Simulation summary

## a free-standing (001) film of 6 cation layers cut from monoclinic (P21/c) ZrO2, 2×1 cell, bare, doped with 2 Dy for Zr and 1 O vacancy per 54 Å² cell, dopants in the second cation layer
one-shot HSE06 on r²SCAN+rVV10 orbitals and geometries results
remark: not checked against measurements; includes a lasting rearrangement of the host
solution energy (taking up bixbyite Dy2O3 and giving off monoclinic ZrO2): -0.094 eV per Dy

## free-standing (110)-cut membrane of rutile-structured TiO₂ (P42/mnm) comprising 6 cationic layers, 2×1 cell, bare, doped with 2 Dy for Ti and 1 O vacancy per 38 Å² cell, dopants in the middle layers
r²SCAN on r²SCAN+rVV10 geometries results
remark: not checked against measurements
solution energy (taking up bixbyite Dy2O3 and giving off rutile TiO2): 0.786 eV per Dy
magnitude of the change on doping in the vacuum-level step: 0.69 eV

## a free-standing (001) film of 6 cation layers cut from monoclinic (P21/c) Hf0.5Zr0.5O2, Hf and Zr in alternate planes, 2×1 cell, bare, doped with 2 Dy for Hf and 1 O vacancy per 53 Å² cell, dopants in the outermost cation layer at the face with the lower vacuum level before doping
LDA on r²SCAN+rVV10 geometries results
remark: not checked against measurements
solution energy (taking up bixbyite Dy2O3 and giving off monoclinic HfO2): -0.431 eV per Dy
change on doping in the vacuum-level step (face with the higher vacuum level before doping minus face with the lower vacuum level before doping): 0.62 eV